fluorite-type NiSi$_{2}$, neutral V$_{\mathrm{Si}}$ center, 24-atom cell
functional: DFT (LDA)
DOS near E$_{F}$ (about ±0.4 eV): 0.277 states/eV per atom